DFT results

1. ZrSiC2 (space group P3m1): WC effective mass of electrons 0.24 m_0
2. ordered Sc0.5In0.5N (space group #115): PBE effective mass of electrons 0.28 m_0
3. alpha-B6O, -1% biaxial strain in the (0001) plane: PBEsol effective mass of electrons 0.33 m_0
4. CsICl2 (space group #166): PBEsol effective mass of electrons 0.86 m_0
5. cubic Li3Sb, +1.8% shear strain between [001] and [110]: PBEsol+D3(BJ) (remark: doubtful: differences from other cells or methods may come from unequal k-meshes, smearings or other settings) effective mass of electrons 0.37 m_0
6. InAl2PAs2 (space group #156): PBEsol (remark: doubtful) effective mass of electrons 0.34 m_0
7. wurtzite AlN, -1% biaxial strain in the (0001) plane: PBEsol+D3 effective mass of electrons 0.31 m_0
8. rock-salt SrTe (space group #225), at 2 GPa: MS2 effective mass of electrons 0.34 m_0
9. InAl3Sb2As2 (space group P-4m2): PBE+D3(BJ) effective mass of electrons 0.09 m_0
10. lithium niobite (LiNbO2), at 8 GPa: r²SCAN effective mass of electrons 1.50 m_0
11. rutile MgF2 (space group #136), +1% uniaxial strain along [001]: PBEsol effective mass of electrons 0.52 m_0
12. rock-salt CaS, +1% uniaxial strain along [001]: PBE+D4 (remark: doubtful) effective mass of electrons 0.42 m_0
13. zinc-blende BN, +2.4% uniaxial strain along [110]: PBEsol effective mass of electrons 0.38 m_0
14. pyrite-type MgTe2 (space group Pa-3): PBEsol effective mass of electrons 0.41 m_0
15. half-Heusler HfPtGe (space group #216): PBE effective mass of electrons 1.01 m_0
16. rock-salt LiF: LDA effective mass of electrons 0.91 m_0
17. Ba3PbSe4 (space group #221): LDA effective mass of electrons 0.18 m_0
18. KNa2CuO2 (space group #107), at 12 GPa: r²SCAN (remark: doubtful) effective mass of electrons 0.89 m_0
19. rock-salt MgS (space group Fm-3m): LDA (VWN) effective mass of electrons 0.34 m_0
20. Ga2AlAs3 (space group I-4m2), +0.75% uniaxial strain along [100]: PBEsol effective mass of electrons 0.05 m_0
21. AlB2N3 (space group Cmc21): PBEsol effective mass of electrons 0.46 m_0
22. ordered Mg0.5Zn0.5O (space group #115): LDA effective mass of electrons 0.26 m_0
23. antifluorite Na2Te, at 6 GPa: PBE effective mass of electrons 0.22 m_0
24. zinc-blende CdS, at 6 GPa: PBEsol effective mass of electrons 0.12 m_0 [experiment: CdS (phase not stated) at ambient pressure: electron mass 0.2 m_e (isotropic)]
25. rorisite (CaFCl) (space group P4/nmm): PBE+D3 effective mass of electrons 0.64 m_0
26. YAlN2 (space group #129): SCAN (remark: doubtful) effective mass of electrons 0.28 m_0
27. ScAuO2 (space group #194): AM05 effective mass of electrons 0.61 m_0
28. NaSbN2 (space group R-3m): r²SCAN effective mass of electrons 0.21 m_0
29. CaF2 (space group #225), -1.5% biaxial strain in the (001) plane: TPSS effective mass of electrons 0.56 m_0
30. ordered Sc0.5Al0.5N (space group #156), -1.5% biaxial strain in the (0001) plane: LAK (remark: doubtful) effective mass of electrons 0.86 m_0
31. rock-salt CaSe (space group Fm-3m): LDA effective mass of electrons 0.36 m_0
32. antifluorite Li2Te, -1.2% uniaxial strain along [111]: vdW-DF (remark: doubtful) effective mass of electrons 0.27 m_0